DFT results

At the r2SCAN level, NaCa2C6S2 (space group R3m) shows a crystal density of 2.20 g/cm³, an energy above the convex hull of competing phases of 76 meV per atom, a cohesive energy of the solid of 5.99 eV atom⁻¹ and an electronic DOS g(E_F) of 0.15 per eV per atom.
According to r2SCAN, Co2Hf3Mg2Ni4Sb6Ti (space group P3m1) has a crystal density of 8.71 g/cm³, an energy above the convex hull of competing phases of 17 meV per atom and a cohesive energy of the solid of 4.56 eV atom⁻¹.
At the PBEsol level, Tm2BeB3C2 (space group Pmc21) shows a crystal density of 8.03 g/cm³, an energy above the convex hull of competing phases of 33 meV per atom and an electronic DOS g(E_F) of 0.22 per eV per atom.
At the r²SCAN+rVV10 level, CaCl5LiSn (space group P1) shows a crystal density of 2.56 g/cm³, an energy above the convex hull of competing phases of 83 meV per atom and a cohesive energy of the solid of 3.69 eV atom⁻¹.
According to r2SCAN, Co16Si7Ta6 G phase has a crystal density of 10.74 g/cm³, an energy above the convex hull of competing phases of -30 meV per atom, a cohesive energy of the solid of 5.86 eV atom⁻¹ and an electronic DOS g(E_F) of 0.70 per eV per atom.
According to r²SCAN+rVV10, Be2C2Si (space group Ibca) has a crystal density of 2.79 g/cm³, an energy above the convex hull of competing phases of 194 meV per atom and a cohesive energy of the solid of 5.72 eV atom⁻¹.
According to r2SCAN, As8Fe3Pd (space group P2/m) has a crystal density of 7.50 g/cm³, an energy above the convex hull of competing phases of 8 meV per atom, a cohesive energy of the solid of 3.60 eV atom⁻¹ and an electronic DOS g(E_F) of 0.22 per eV per atom.
According to r2SCAN, Bi3Hg4Pb (space group I4/mmm) has a crystal density of 12.16 g/cm³, a cohesive energy of the solid of 1.29 eV atom⁻¹ and an electronic DOS g(E_F) of 0.506 per eV per atom.
According to r²SCAN+rVV10, GaSeSi3 (space group P-3m1) has a crystal density of 3.53 g/cm³, an energy above the convex hull of competing phases of 3 meV per atom and a cohesive energy of the solid of 4.30 eV atom⁻¹.
According to r2SCAN, alpha2-trititanium aluminide has a crystal density of 4.28 g/cm³, an energy above the convex hull of competing phases of -41 meV per atom, a cohesive energy of the solid of 4.71 eV atom⁻¹ and an electronic DOS g(E_F) of 0.53 per eV per atom. As measured, Ti3Al (P63/mmc) has a density of 4.23 g/cm³ (DO19).
At the r2SCAN level, SiTi3 (space group P6_3/mmc) shows a crystal density of 4.61 g/cm³, an energy above the convex hull of competing phases of 59 meV per atom, a cohesive energy of the solid of 5.16 eV atom⁻¹ and an electronic DOS g(E_F) of 0.82 per eV per atom.
According to r²SCAN+rVV10, Pd2RhTh (space group P4/mmm) has a crystal density of 12.80 g/cm³, an energy above the convex hull of competing phases of 5 meV per atom, a cohesive energy of the solid of 6.14 eV atom⁻¹ and an electronic DOS g(E_F) of 0.44 per eV per atom.